Calculated properties

r2SCAN+rVV10 run on α-cristobalite SiO2(101) slab terminated with Cl at an areal density of 4.9 nm⁻², etch step (*O)SiCl3 + HF(g) → *OH + SiCl3F(g) (HF breaking the last Si-O back bond; once the site has reacted with 2 HCl), 1.63 nm² surface cell (remark: charges from the smooth valence density) finished: QTAIM charge of the reacting Si atom in the transition state = 3.03 e, QTAIM charge of the reacting O atom in the transition state = -1.57 e, QTAIM charge of the reacting F atom in the transition state = -0.86 e, QTAIM charge of the reacting H atom in the transition state = 0.69 e